Computed values

Calculations on the ligand transfer F* + B(OCH3)3 → OCH3* + BF(OCH3)2, which hands OCH3 to a top Hf atom (originally bonded to 5 F and 3 O) on surface-fluorinated monoclinic HfO2(-111) (F coverage: 18.3 atoms/nm²) (1.31 nm² cell) with r2SCAN+rVV10 (remark: the starting site has a lower form; the surface is metastable, as it has a lower form) yield a net Bader charge on the reacting Hf atom at the saddle point of 2.80 e, a net Bader charge on the reacting F atom at the saddle point of -0.84 e, a net Bader charge on the reacting B atom at the saddle point of 2.43 e and a net Bader charge on the reacting O atom at the saddle point of -1.20 e.